{"compound": "MoCdLa2O6", "space_group": "No. 148", "system": "-3% biaxial strain in the (0001) plane, other dimensions held", "method": "PBEsol", "density of states within about 0.2 eV of the Fermi level [states/eV per atom]": 0.401, "spin polarisation near the Fermi level [%]": 99.99, "largest spin moment on one atom [μB]": 0.911, "mean in-plane stress, positive in tension [GPa]": -12.88}
{"compound": "WC-type WN", "method": "WC", "computed band gap [eV]": 0.00}